* CsK2CdF5 [Immm], neutral F vacancy (next to 2 Cd), 36-atom cell, from the pure elements: SevenNet-l3i5 (machine-learned potential) formation energy 3.8 eV
* Ti2FeIn [P4/mmm], (110) surface, 4.1 Å film: DFT (r2SCAN) mean distance to the nearest neighbour 2.515 Å, distance between the film's outermost nuclei 2.287 Å, shortest distance between two atoms 2.329 Å
* PdPt$_2$Sr$_4$ [R-3m, rhombohedral]: hybrid DFT (HSE06) volume 29 Å³/atom
* InScTe$_3$ [Cc, monoclinic], point defect $\mathrm{Lu_{Sc}}$, sublattice concentration 1/6: rVV10 substitution energy -0.2 eV
* CdHgZn2Te4 [No. 160], boron at the zinc position (site 2 of 2), on 1 of 8 sublattice sites: DFT (r2SCAN) lattice constant a 4.457 Å, lattice constant c 43.86 Å, mean distance from the doped site to its 4 nearest neighbours 2.433 Å, change in volume per atom -1.463 %
* PbIn$_2$ThTe$_4$ [P2/m, monoclinic], point defect $\mathrm{Cd_{In}}$ (site 1 of 2), sublattice concentration 1/8: DFT (r2SCAN) substitution energy 0.8 eV
* CoTiSi [P-62m, hexagonal]: DFT (r2SCAN) lattice constant a 5.974 Å, lattice constant c 3.704 Å
* PdTe (palladium monotelluride) [R-3m, rhombohedral], point defect $\mathrm{Se_{Te}}$, sublattice concentration 1/14: hybrid DFT (HSE06) (remark: doubtful: it includes the strain energy of another functional's geometry) substitution energy 0.3 eV
* Au₂BaGeTe₄ [I222, no. 23], Si_Ge, substituted fraction x = 1/4: hybrid DFT (HSE06) (remark: doubtful: it includes the strain energy of another functional's geometry) substitution energy -0.1 eV
* Ca$_6$O$_5$F [C2/m, monoclinic], point defect $\mathrm{S_{O}}$ (site 3 of 3), sublattice concentration 1/15: DFT (r2SCAN) density of states within about 0.4 eV of the Fermi level 0.200 states/eV per atom
* SrPbCrReO6 [F-43m]: DFT (r2SCAN) (remark: doubtful: it includes the strain energy of another functional's geometry) formation energy -2.1 eV/atom
* NbZr$_2$Se$_6$, point defect $\mathrm{As_{Se}}$ (next to 1 Nb and 2 Zr) in a sheet, sublattice concentration 1/18: DFT (r2SCAN) substitution energy 1.3 eV
* Ba4Sr2Ca3 [C2/m], (100) surface, 9.4 Å film: DFT-LDA work function 2.5 eV
* B2 RuV, point defect $\mathrm{Y_{V}}$, sublattice concentration 1/16: MS-B86bl (remark: doubtful) density of states within about 0.4 eV of the Fermi level 1.344 states/eV per atom
* Hf$_6$ScN$_8$ [Fm-3m, cubic], point defect $\mathrm{O_{i}}^{0}$, 30 atoms per supercell: HSE12s density of states within about 0.4 eV of the Fermi level 0.119 states/eV per atom
* BaPd2InGe [P4/nmm], (100) surface, 4.5 Å film: DFT (r2SCAN) mean distance to the nearest neighbour 2.633 Å, distance between the film's outermost nuclei 2.658 Å, shortest distance between two atoms 2.475 Å
* AlSc$_4$As$_3$Se$_3$ [Pmm2, orthorhombic]: hybrid DFT (HSE06) computed band gap 2.2 eV
* Au$_2$SbTe(11-20) slab [R-3m, rhombohedral], 4.0 Å thick film: MACE-MPA-0 (machine-learned potential) surface energy 0.5 J/m2
* AlGaAs$_2$(11-20) slab [P-3m1, trigonal], 7.5 Å thick film: r2SCAN+rVV10+SOC work function 5.6 eV
* La2CoPtO6 [P21/c], (010) surface, 5.8 Å film: optB88-vdW work function 4.6 eV
* TaNbNi2Al4 [Cm], Sn substituting for Ta, 1 in 4: DFT (r2SCAN) lattice constant a 8.935 Å, lattice constant b 3.766 Å, lattice constant c 7.805 Å, mean distance from the doped site to its 12 nearest neighbours 2.764 Å, change in volume per atom 1.401 %
* CuCaP$_2$, (100) slab, thickness ≈ 10 Å, indices referred to the ordered cell: TASK computed band gap 0.0 eV
* ThSb (thorium monoantimonide) [Pm-3m, cubic], (110) surface, 13.5 Å thick film: PET-MAD-S 1.6 (machine-learned potential) surface energy 0.8 J/m2
* Mn$_5$VNb$_4$(101) slab [P4/mmm, tetragonal], 8.8 Å thick film: hybrid DFT (HSE06) (remark: doubtful: it includes the strain energy of another functional's geometry) surface energy 3.6 J/m2